DFT results

## (0001) surface of wurtzite CoO bearing 5.7 bridging OH groups per square nanometre, representing cobalt native oxide, H2O adsorbed on a full inhibitor layer of acetic acid (bound by AcOH + OH* → C2H3O2* + H2O; 5.7 per nm²), 1.40 nm² supercell
rev-vdW-DF2//r2SCAN+rVV10 results
remark: r2SCAN+rVV10 missed its lab check on layers' densities and losses; this method nearly closes the oxide's gap
E<sub>ads</sub> of the molecule (negative = bound): -0.56 eV

## amorphous SiO<sub>2</sub> with a methylated surface, used as a model of SiOCH, having 2.8 Si-CH<sub>3</sub> and 1.4 OH per square nanometer, methylsilane adsorbed, 1.45 nm² supercell
ωB97M-V//r2SCAN+rVV10 results
remark: not checked against measurements; one patch of a glass that a learned potential made; the slab may have a lower form
E<sub>ads</sub> of the molecule (negative = bound): -0.44 eV